Computed values

Crystal & Symmetry & Functional & G [GPa] & Young's modulus E [GPa] & lab value \\
\hline
B2 AuCd & Pm-3m & r2SCAN & 15 & 42 & - \\
orthorhombic Ni$_{3}$GeSi$_{5}$ & Imm2, orthorhombic & r2SCAN & 56 & 150 & - \\
rhombohedral Sc$_{2}$ZrTlP$_{2}$S$_{2}$ & R$\bar{3}$m, rhombohedral & r2SCAN & 48 & 119 & - \\
hexagonal Hf$_{4}$Ni$_{3}$Pd$_{9}$ & P$\bar{6}$m2, hexagonal & r2SCAN & 91 & 236 & - \\
tetragonal PdTi$_{2}$O$_{6}$ & P4$_{2}$/mnm, tetragonal & r2SCAN & 98 & 258 & - \\
orthorhombic As$_{2}$Te$_{3}$ & Pnn2, orthorhombic & r²SCAN+rVV10 & 13 & 32 & - \\
orthorhombic Cs$_{4}$Zn$_{3}$F$_{10}$ & Cmce, orthorhombic & r2SCAN & 16 & 42 & - \\
orthorhombic ordered Mg$_{0.9375}$Zn$_{0.0625}$S & Cmm2, orthorhombic & r2SCAN & 22 & 58 & - \\
tetragonal HfGa$_{2}$Al & I4/mmm, tetragonal & r2SCAN & 86 & 205 & - \\
hexagonal WN & P6$_{3}$/mmc, hexagonal & r2SCAN & 249 & 621 & WN (phase not stated): Young's modulus = 390 GPa (single crystal) \\
stannite Cu$_{2}$HgSnS$_{4}$ & - & r²SCAN+rVV10 & 23 & 64 & - \\
rhombohedral TiV$_{2}$Au$_{2}$C$_{2}$ & R$\bar{3}$m, rhombohedral & r2SCAN & 85 & 221 & - \\